| crystal | system | method | remark | segregation energy from the film's middle (negative if favorable) [eV per Dy] |
|---|---|---|---|---|
| unsupported (001) nanosheet comprising 6 cationic layers of m-ZrO2 (P21/c) | 2×1, no adsorbates, 2 Dy_Zr + 1 V_O / 54 Å², dopants in the outermost cation layer | one-shot HSE06 on r2SCAN+rVV10 orbitals and geometries | the same calculation in r2SCAN+rVV10 missed its lab check; includes the doped film's leaving its phase with the dopants in the middle | -0.184 |